First-principles data

Compound & Space group & System & Theory & Result \\
\hline
BiSnPt(110) surface & P2/m & - & RPA, on RPBE's structures & adsorption energy of OH in the random phase approximation -0.11 eV; E$_{ads}$(O) from the RPA 0.55 eV; ΔE_O* − ΔE_OH* at the RPA level 0.66 eV \\
SnPd$_6$Sc(101) surface & P4/mmm & - & RPA, on RPBE's structures & adsorption energy of OH in the random phase approximation -1.28 eV \\
Cu3SbSe4 & I-42m & (112) surface & RPA, on RPBE's structures & adsorption energy of OH in the random phase approximation 0.71 eV \\
AuCd-type PtMo(001) surface & - & sites: 1 & RPA, on RPBE's structures & adsorption energy of OH in the random phase approximation -0.43 eV \\
α-Hf(0001) surface & - & sites: 1 & RPA, on RPBE's structures & adsorption energy of OH in the random phase approximation -2.52 eV \\
Bi$_2$SnPt$_3$(100) surface & Cmcm & - & RPA, on RPBE's structures & adsorption energy of OH in the random phase approximation 0.87 eV; E$_{ads}$(O) from the RPA 2.02 eV; ΔE_O* − ΔE_OH* at the RPA level 1.15 eV \\
CuAgAu2 & P4/mmm & (001) surface & RPA, on RPBE's structures & adsorption energy of OH in the random phase approximation 0.25 eV \\
Pt$_2$GeBi$_3$(110) surface & Pm & - & RPA, on RPBE's structures & adsorption energy of OH in the random phase approximation -0.33 eV; E$_{ads}$(O) from the RPA 0.61 eV; ΔE_O* − ΔE_OH* at the RPA level 0.94 eV \\